Simulation summary

ordered Sr0.5Ca1.5RuGa (space group No. 8) was studied in r²SCAN, where its shortest bond length from Ru to its first coordination sphere equals 2.439 Å and its maximum first-shell bond length around ruthenium equals 2.446 Å. Within GGA-PBEsol, Pd8AgAu (space group P2/m) (on the lattice of Cu8AgAu) is found to have a density of states within about 0.2 eV of the Fermi energy of 1.415 states/eV per atom, a Hill shear modulus of 99.21 GPa, a Young's modulus (Voigt–Reuss–Hill average) of 276.6 GPa, a polycrystalline Poisson's ratio ν (Hill average) of 0.394, an aggregate compressional wave velocity V_P of 6.121 km/s and a polycrystalline shear wave velocity of 2.559 km/s. RuB (space group P-6m2) (at 4.5 GPa) was studied in rSCAN, where its atomic volume equals 9.9 A^3/atom. Cd2As3I (space group No. 15) (+1% (010) biaxial strain) was studied in GGA-PBEsol, where its hole effective mass (harmonic mean over directions) equals 0.489 m_0, its E_strain equals 0.863 meV/atom and its average in-plane normal stress (+ tensile, − compressive) equals 0.619 GPa. Within r²SCAN, Al3Nb (space group No. 25) is found to have a 589 nm reflectivity of 55.64 %, a n(589 nm) of 4.638, an imaginary refractive index (589 nm) of 3.167, a n(193 nm) of 1.021 and an imaginary refractive index (193 nm) of 2.881. SnV2O6 (space group No. 162) (magnetic moments reversed on every other (0001) plane) was studied in TM, where its net spin moment equals 0.00 μB/atom. ordered Ga0.375Al0.625P0.125As0.875 (space group No. 6) was studied in r²SCAN, where its hole effective mass (harmonic mean over directions) equals 0.227 m_0 and its median optical excitation energy equals 4.724 eV. Nb2Os3Sn2 (space group R3m) was studied in GGA-PBEsol, where its atomic volume equals 17.5 A^3/atom. Within DFT-LDA, GaHg2CsTe4 (space group No. 23) (remark: doubtful: it includes the strain energy of another functional's geometry) is found to have an E_f of -0.34 eV atom⁻¹. Within PET-OMat-S (machine-learned potential), VZr6Sb2 (space group No. 189) is found to have an E_f of -0.44 eV atom⁻¹. Within r²SCAN, GaNiCo2 (space group No. 123) is found to have a density of states within about 0.2 eV of the Fermi energy of 0.728 states/eV per atom, an average Fermi velocity of 2.383 10⁵ m/s, a spin polarization ratio near the Fermi energy of -55.94 % and a largest local spin magnetic moment μ_spin of 1.717 Bohr magnetons. Within PET-OMat-S (machine-learned potential), AuRu3Y2 (space group No. 166) is found to have a Hill shear modulus of 46.36 GPa, a Young's modulus (Voigt–Reuss–Hill average) of 126.2 GPa, an elastic constant C11 of 217.4 GPa, an elastic constant C12 of 151.5 GPa, an elastic constant C13 of 104.5 GPa and an elastic constant C33 of 217.2 GPa.